Calculated properties

crystal, space group, case, theory, result
ZrMnOs, "Imma, orthorhombic", -, r²SCAN, bulk modulus B 181 GPa
Mn₆Co₆Ga₃Ge, "R3m, rhombohedral", (0001) surface, r²SCAN, E_surf 1.96 J/m^2